DFT results

VMoO5 [P4/n], (101) surface, ending in half a plane of O over O, half a plane of O and Mo, from the bulk band edges / DFT-HSE06 / ionization energy 8.31 eV
Cu2ZnSiTeSe3(110) [Cm], half a plane of Zn termination above Te, from the bulk band edges / DFT-r2SCAN / ionization energy 4.44 eV
AgBiZrS4(010) [Imma], half a plane of Bi termination above S, from the bulk band edges / DFT-r2SCAN / ionization energy 5.08 eV
CuAlGeS4 [I-4], (001) surface, ending in Ge over 2 S, from the bulk band edges / DFT-r2SCAN / ionization energy 5.38 eV
YAgHfS4 [Imma], (011) surface, ending in half a plane of Y over Ag, from the bulk band edges / DFT-r2SCAN / ionization energy 4.25 eV
Sr16Cu8O23(010) [P-1], O (out of SrO) termination above Cu, Sr (out of SrO), O (out of SrO), O, Sr, O, Sr (out of SrO) and Cu, from the bulk band edges / DFT-HSE06 / ionization energy 4.97 eV
half-Heusler ThNiSn(100), half a plane of Ni termination above ThSn, from the bulk band edges / DFT-r2SCAN / ionization energy 4.07 eV
ordered Hg0.5Zn0.5Te(100) [P-4m2], HgTe termination above ZnTe, from the bulk band edges / DFT-HSE06 / ionization energy 5.40 eV
LiLa2IrO6(001) [P2_1/c], 2 O termination above LiIr, from the bulk band edges / DFT-r2SCAN / ionization energy 6.01 eV
Fe2(SeO3)3 (ferric selenite) [P6_3/m], (10-11) surface plane, O termination above Se, from the bulk band edges / r²SCAN+U / ionization energy 7.08 eV
RbHgSbSe3(010) [P2_1/c], Rb (out of RbSe) termination above half a plane of Hg, Se (out of RbSe) and 2 Se, from the bulk band edges / r²SCAN+rVV10 / ionization energy 3.87 eV
Ba2SrO3(001) [Immm], Ba termination above O, from the bulk band edges / DFT-r2SCAN / ionization energy 2.97 eV
KOH (potassium hydroxide) [P2_1/c], (100) surface plane, H termination above O, from the bulk band edges / DFT-HSE06 / ionization energy 4.70 eV
La3Ta2N5Se2(103) [I4/mmm], half a plane of La termination above Se, from the bulk band edges / DFT-HSE06 / ionization energy 5.05 eV
Zr2N2S(10-12) [P6_3/mmc], Zr termination above N, from the bulk band edges / DFT-r2SCAN / ionization energy 3.47 eV
FeSc2S4(110) [Fd-3m], half a plane of ScS2 termination above FeScS2, from the bulk band edges / DFT-HSE06 / ionization energy 6.07 eV
CdC6O4Cl2·3H2O(011) [C2/c], O (out of OH) termination above H (out of OH) and Cl, from the bulk band edges / r²SCAN+rVV10 / ionization energy 6.58 eV
C10H18O4Sn2(01-1) [P-1], H termination above 2 H (out of 3 H), C, half a plane of H, Sn, HC, H (out of 3 H), C, H, 2 H and H, from the bulk band edges / DFT-HSE06 / ionization energy 5.37 eV
Ba(BF4)2 (barium tetrafluoroborate) [C2/m], (11-1) surface plane, 2 F termination above F, from the bulk band edges / DFT-r2SCAN / ionization energy 9.70 eV
BaFeN2(010) [Cmce], Ba termination above 2 N, from the bulk band edges / DFT-r2SCAN (remark: The ionisation energy lies outside the usual range, so it may be wrong) / ionization energy 1.12 eV
LaY15O24(001) [C2], YO2 termination above O, from the bulk band edges / DFT-HSE06 / ionization energy 5.79 eV
InAl7N8 [Cm], (021) surface, ending in Al4N3 over N, from the bulk band edges / DFT-HSE06 / ionization energy 6.70 eV
Ba2HgS3 [Pnma], (101) surface, ending in Hg over 2 S, from the bulk band edges / r²SCAN+rVV10 / ionization energy 5.51 eV
B6P (boron subphosphide) [R-3m], (10-11) surface plane, P termination above B, from the bulk band edges / DFT-r2SCAN / ionization energy 6.81 eV